Simulation summary

- ordered Ba₀.₅Ca₀.₅Au₂Si₂ [Cmmm, no. 65]: LDA (remark: doubtful: it includes the strain energy of another functional's geometry) E_mix (ref. CaAu₂Si₂ and BaAu₂Si₂, both I4/mmm) 12.47 meV atom⁻¹